{"compound": "InGa2AlAs4", "space_group": "P-4m2", "system": "-2.4% uniaxial strain along [100]", "method": "GFN1-xTB (tight binding)", "remark": "without LO-TO splitting", "highest optical phonon frequency at Γ [1/cm]": 338}
{"compound": "BaCaHf2O6", "space_group": "P4/mmm, No. 123", "method": "PBE", "calculated E_g^dir [eV]": 3.943}
{"compound": "NaCl-type sodium bromide", "method": "PBEsol", "calculated E_gap [eV]": 4.06, "measured": "band gap = 7.5 eV (NaCl structure)"}
{"compound": "NaSr2OsS6", "space_group": "Fm-3m, No. 225", "method": "PBE", "average volume per atom [Å3/atom]": 23.4}
{"compound": "AlGaS3", "space_group": "R32", "method": "MACE-MPA-0 (machine-learned potential)", "E_form [eV/atom]": -0.74}
{"compound": "CuCo2O3", "space_group": "I4/mmm, No. 139", "method": "SevenNet-0 (machine-learned potential)", "remark": "not the ground state; doubtful: it relaxed to a cell whose proportions differ from the given one's by over 8%", "B_0 [GPa]": 168}
{"compound": "YAlGa2N4", "space_group": "I-4, No. 82", "system": "uniaxial [001] strain of -1.6%", "method": "PET-OMAD-S (machine-learned potential)", "average volume per atom [Å3/atom]": 12.5}
{"compound": "molybdenum diselenide", "system": "two-dimensional (2D) nanosheet", "method": "MS2", "min. optical phonon freq. at Γ (imag. as negative) [1/cm]": 169.7}
{"compound": "MgPbSSe", "space_group": "R3m, No. 160", "method": "PBE", "hole eff. mass (directional harmonic avg.) [m_0]": 0.300, "VRH shear modulus G [GPa]": 29.82, "Young's modulus (Voigt–Reuss–Hill average) [GPa]": 76.08, "elastic stiffness coefficient c11 [GPa]": 90.78, "elastic stiffness coefficient c12 [GPa]": 37.12}
{"compound": "lanthanum yttrium oxide", "space_group": "P3m1, No. 156", "method": "LDA", "low-frequency dielectric constant": 20.3, "measured": "LaYO3 (Pnma): static permittivity = 29 (film, La2O3 and Y2O3 combined 1:1)"}
{"compound": "HfTaSe4", "system": "two-dimensional (2D) nanosheet", "method": "PET-MAD-S 1.6 (machine-learned potential)", "E_form [eV/atom]": -1.18}
{"compound": "Al4Se3S", "space_group": "P3m1", "method": "GW (G0W0 from PBEsol)", "calculated E_g^dir [eV]": 3.175}
{"compound": "Ti3Hf2C2N3", "space_group": "Imm2, No. 44", "system": "+2% (001) biaxial strain, out-of-plane dimension fixed", "method": "PBEsol", "calculated E_gap [eV]": 0.00}
{"compound": "NiAu", "space_group": "R-3m, No. 166", "system": "(0001) in-plane biaxial strain of -3%", "method": "PBE", "lattice parameter along the a axis [angstrom]": 2.725, "lattice constant c [angstrom]": 13.23, "density ρ [g/cm^3]": 14.97, "average nearest-neighbor distance ⟨d_NN⟩ [angstrom]": 2.708, "d_min(Ni–first shell) [angstrom]": 2.708, "largest Ni–ligand distance in the first coordination shell [angstrom]": 2.725}
{"compound": "Zn8S7Te", "space_group": "P3m1", "system": "-1.2% uniaxial strain along [11-20]", "method": "PBEsol", "mean transverse normal strain [%]": 0.361}
{"compound": "NbWO4", "space_group": "Pmn21, No. 31", "method": "PBE", "remark": "doubtful: it includes the strain energy of another functional's geometry", "E_form [eV/atom]": -2.17}